Calculated properties

crystal	symmetry	functional	theoretical direct band gap with SOC [eV]
CsK2LaI6	R3	r2SCAN+rVV10	3.36